DD-r²SCANH predicts that monoclinic ordered Ba₀.₅Ca₀.₅S₂ (#13) has a theoretical energy band gap of 3.42 eV.

HSE06 gives chalcopyrite-type CuPN₂ (+2.25% uniaxial strain along [110], other dimensions held) a theoretical energy band gap of 3.33 eV.

HSE06 predicts that Li3PSe4 (P-43m) has a theoretical energy band gap of 3.16 eV.

HSE06 predicts that orthorhombic Y₂ZrNiCu₂Al₃ (#38) (remark: doubtful: it relaxed to a cell whose proportions differ from the given one's by over 8%) has a theoretical energy band gap of 0.00 eV.